{"compound": "amorphous SiO2 with 4.1 OH/nm²", "system": "reaction [C6H5O3P]H* + Ru(EtCp)2 → [C6H5O3P]Ru(EtCp)* + EtCpH (Ru(EtCp)2 = bis(ethylcyclopentadienyl)ruthenium) at a full inhibitor layer of phenylphosphonic acid (bound by PhPO3H2 + OH* → PC6H6O3* + H2O; 3.4 per nm²), less one molecule per cell,, 1.45 nm² cell, gas at 10 Pa", "method": "transition-state theory on HSE06-D3(BJ)//r2SCAN+rVV10", "remark": "not checked against measurements; an unconfirmed saddle; one patch of a glass that a learned potential made; the separated products may be too high; the slab has a lower form; with estimated vibrations", "log10 of the site-normalized net reaction rate in s⁻¹ at 150 °C, with competing channels neglected": -28.0, "log10 of the site-normalized net reaction rate in s⁻¹ at 250 °C, with competing channels neglected": -23.3, "log10 of the site-normalized net reaction rate in s⁻¹ at 350 °C, with competing channels neglected": -20.1}
{"compound": "amorphous HfO2 with 6.7 OH/nm² after Ru(chd)(CO)3 → Ru(chd)(CO)2* + CO", "system": "reaction Ru(chd)(CO)2* + H2 → Ru(chd)(CO)2(H2) (which leaves the surface), 1.19 nm² cell, gas at 10 Pa", "method": "transition-state theory on r2SCAN+rVV10", "remark": "not checked against measurements; one patch of a glass that a learned potential made", "log10 of the site-normalized net reaction rate in s⁻¹ at 150 °C, with competing channels neglected": -2.5, "log10 of the site-normalized net reaction rate in s⁻¹ at 250 °C, with competing channels neglected": -0.8, "log10 of the site-normalized net reaction rate in s⁻¹ at 350 °C, with competing channels neglected": 0.0, "log10 of the site-normalized net reaction rate in s⁻¹ at 450 °C, with competing channels neglected": 0.6}
{"compound": "clean Ru(0001) surface", "system": "reaction AlEt3 → AlEt2* + Et* (AlEt3 = triethylaluminium) at a full inhibitor layer of butanethiol (bound by BuSH → C4H9S* + ½ H2; 5.7 per nm²), less one molecule per cell,, 1.57 nm² cell, gas at 10 Pa", "method": "transition-state theory on optB88-vdW//r2SCAN+rVV10", "remark": "not checked against measurements; from a constrained structure, not a true saddle; the product can fall back, so it assumes a further step that takes 1 s; the top may be a constrained point on the way into the layer; with estimated vibrations", "log10 of the site-normalized net reaction rate in s⁻¹ at 150 °C, with competing channels neglected": -10.4, "log10 of the site-normalized net reaction rate in s⁻¹ at 250 °C, with competing channels neglected": -11.5, "log10 of the site-normalized net reaction rate in s⁻¹ at 350 °C, with competing channels neglected": -12.1}
{"compound": "clean Cu(111) surface", "system": "reaction [C4H10O3Si]* + Ru(tmm)(CO)3 → [C4H10O3Si]Ru(tmm)(CO)2* + CO (Ru(tmm)(CO)3 = tricarbonyl(trimethylenemethane)ruthenium) at a full inhibitor layer of butyltrihydroxysilane (bound by Si(nBu)(OH)3 → SiC4H11O3* + ½ H2; 5.4 per nm²), less one molecule per cell,, 1.48 nm² cell, gas at 10 Pa", "method": "transition-state theory on rev-vdW-DF2//r2SCAN+rVV10", "remark": "not checked against measurements; a lower path may exist; from a constrained structure, not a true saddle; the final products' energy is unknown; the reference layer relaxed to a lower form; with estimated vibrations", "log10 of the site-normalized net reaction rate in s⁻¹ at 150 °C, with competing channels neglected": -45.8, "log10 of the site-normalized net reaction rate in s⁻¹ at 250 °C, with competing channels neglected": -37.3, "log10 of the site-normalized net reaction rate in s⁻¹ at 350 °C, with competing channels neglected": -31.4}
{"compound": "bare TiN(100)", "system": "reaction C4H10N* → C4H9N + H* at a full inhibitor layer of butylamine (bound by BuNH2 → C4H10N* + ½ H2; 5.6 per nm²), 1.78 nm² cell", "method": "transition-state theory on r2SCAN+rVV10", "remark": "this method missed its lab check on layers' densities and losses", "log10 of the site-normalized net reaction rate in s⁻¹ at 150 °C, with competing channels neglected": -8.7, "log10 of the site-normalized net reaction rate in s⁻¹ at 250 °C, with competing channels neglected": -3.4, "log10 of the site-normalized net reaction rate in s⁻¹ at 350 °C, with competing channels neglected": 0.1, "log10 of the site-normalized net reaction rate in s⁻¹ at 450 °C, with competing channels neglected": 2.6}
{"compound": "amorphous Al2O3 with 7.2 OH/nm²", "system": "reaction O-[C3H9Si]* + InCp → O-In* + [C3H9Si]C5H5 (InCp = (cyclopentadienyl)indium) at a full inhibitor layer of (dimethylamino)trimethylsilane (bound by SiMe3(NMe2) + H* → SiC3H9* + C2H7N; 2.7 per nm²), 1.11 nm² cell, gas at 10 Pa", "method": "transition-state theory on HSE06-D3(BJ)//r2SCAN+rVV10", "remark": "not checked against measurements; an unconfirmed saddle; one patch of a glass that a learned potential made; the slab has a lower form; with estimated vibrations", "log10 of the site-normalized net reaction rate in s⁻¹ at 150 °C, with competing channels neglected": -22.6, "log10 of the site-normalized net reaction rate in s⁻¹ at 250 °C, with competing channels neglected": -18.2, "log10 of the site-normalized net reaction rate in s⁻¹ at 350 °C, with competing channels neglected": -15.2}
{"compound": "bare Mo(110)", "system": "reaction MoF6 → MoF5* + F* at a full inhibitor layer of butanal (bound by butanal → C4H7O* + ½ H2; 5.9 per nm²), less one molecule per cell,, 1.54 nm² cell, gas at 10 Pa", "method": "transition-state theory on rev-vdW-DF2//r2SCAN+rVV10", "remark": "not checked against measurements; from a constrained structure, not a true saddle; other bonds change too; the adsorbed precursor is ionized, so this holds only at about one per cell; the inhibitors move aside, over an unknown barrier; the product can fall back, so it assumes a further step that takes 1 s; the top may be a constrained point on the way into the layer; with estimated vibrations", "log10 of the site-normalized net reaction rate in s⁻¹ at 250 °C, with competing channels neglected": 0.7, "log10 of the site-normalized net reaction rate in s⁻¹ at 400 °C, with competing channels neglected": -1.3, "log10 of the site-normalized net reaction rate in s⁻¹ at 550 °C, with competing channels neglected": -3.3}
{"compound": "hydroxylated hexagonal La2O3(0001), with 10.0 OH per nm²", "system": "reaction O-H* + MoCl5 → O-MoCl4* + HCl at a full inhibitor layer of butanethiol (bound by BuSH + OH* → C4H9S* + H2O; 5.8 per nm²), 1.20 nm² cell, gas at 10 Pa", "method": "transition-state theory on r2SCAN+rVV10", "remark": "not checked against measurements; from a constrained structure, not a true saddle; the final products' energy is unknown; the slab has a lower form; the surface has many forms, and lower ones may exist; with estimated vibrations", "log10 of the site-normalized net reaction rate in s⁻¹ at 250 °C, with competing channels neglected": -40.6, "log10 of the site-normalized net reaction rate in s⁻¹ at 400 °C, with competing channels neglected": -31.9, "log10 of the site-normalized net reaction rate in s⁻¹ at 550 °C, with competing channels neglected": -26.4}
{"compound": "amorphous MoO3 with 4.1 OH per nm² (a model of molybdenum's native oxide)", "system": "reaction Ru(EtCp)2 → C14H17Ru* + H* (by C-H scission; Ru(EtCp)2 = bis(ethylcyclopentadienyl)ruthenium) at a full inhibitor layer of aniline (bound by aniline + OH* → C6H6N* + H2O; 2.7 per nm²), 1.46 nm² cell, gas at 10 Pa", "method": "transition-state theory on HSE06-D3(BJ)//r2SCAN+rVV10", "remark": "not checked against measurements; from a constrained structure, not a true saddle; one patch of a glass that a learned potential made; the product can fall back, so it assumes a further step that takes 1 s; with estimated vibrations", "log10 of the site-normalized net reaction rate in s⁻¹ at 150 °C, with competing channels neglected": -8.2, "log10 of the site-normalized net reaction rate in s⁻¹ at 250 °C, with competing channels neglected": -8.8, "log10 of the site-normalized net reaction rate in s⁻¹ at 350 °C, with competing channels neglected": -9.6}
{"compound": "clean Ir(111) surface", "system": "reaction Ru(tmm)(CO)3 → C7H5O3Ru* + H* (by C-H scission; Ru(tmm)(CO)3 = tricarbonyl(trimethylenemethane)ruthenium) at a full inhibitor layer of (dimethylamino)trimethylsilane (bound by SiMe3(NMe2) → SiC5H14N* + ½ H2; 1.9 per nm²), less one molecule per cell,, 1.59 nm² cell, gas at 10 Pa", "method": "transition-state theory on r2SCAN+rVV10", "remark": "not checked against measurements; other bonds change too; with estimated vibrations", "log10 of the site-normalized net reaction rate in s⁻¹ at 150 °C, with competing channels neglected": 4.2, "log10 of the site-normalized net reaction rate in s⁻¹ at 250 °C, with competing channels neglected": 4.2, "log10 of the site-normalized net reaction rate in s⁻¹ at 350 °C, with competing channels neglected": 4.1}
{"compound": "clean (001) surface of C54-TiSi2", "system": "reaction Hf(NMe2)4 → C8H23HfN4* + H* (by C-H scission; Hf(NMe2)4 = tetrakis(dimethylamido)hafnium) at a full inhibitor layer of 3-hexyne (bound by hexyne → C6H9* + H*; 2.6 per nm²), less one molecule per cell,, 1.57 nm² cell, gas at 10 Pa", "method": "transition-state theory on optB88-vdW//r2SCAN+rVV10", "remark": "not checked against measurements; assumes that the H is carried off; from a constrained structure, not a true saddle; the slab has a lower form; with estimated vibrations", "log10 of the site-normalized net reaction rate in s⁻¹ at 250 °C, with competing channels neglected": 0.3, "log10 of the site-normalized net reaction rate in s⁻¹ at 350 °C, with competing channels neglected": -0.9}
{"compound": "O-precovered W(110) (θ = 0.5 ML, threefold hollows, 2×1 structure)", "system": "reaction MoCl5 → MoCl4* + Cl* at a full inhibitor layer of butanethiol (bound by BuSH → C4H9S* + ½ H2; 5.3 per nm²), 1.70 nm² cell, gas at 10 Pa", "method": "transition-state theory on rev-vdW-DF2//r2SCAN+rVV10", "remark": "not checked against measurements; a higher saddle may lie on the way; a product has no bond to the surface, and might desorb; an inhibitor lifts off the surface, over an unknown barrier; an unconfirmed saddle; each molecule is taken to wait as the bound ion; includes a rearrangement of the surface; the adsorbed precursor is ionized, so this holds only at about one per cell; the inhibitors move aside, over an unknown barrier; the product can fall back, so it assumes a further step that takes 1 s; with estimated vibrations", "log10 of the site-normalized net reaction rate in s⁻¹ at 250 °C, with competing channels neglected": -13.2, "log10 of the site-normalized net reaction rate in s⁻¹ at 400 °C, with competing channels neglected": -12.0, "log10 of the site-normalized net reaction rate in s⁻¹ at 550 °C, with competing channels neglected": -12.3}